Calculated properties

ordered Ga0.5Al0.5Sb (#160), (0001) biaxial strain, ε∥ = +2%, ε⊥ = 0 by LDA → strain energy 9.350 meV atom⁻¹, mean in-plane normal stress in the tension-positive convention 2.531 GPa